Calculated properties

rhombohedral Be2FrBO3F2 in R32; HSE06; theoretical maximum gap around the Fermi energy 7.283 eV; theoretical HOMO-LUMO gap 7.283 eV
hexagonal ZrSc2O in P63/mmc, (10-10) face, 10.9 Å slab; r2SCAN+D3(BJ); surface energy γ 1.99 J m-2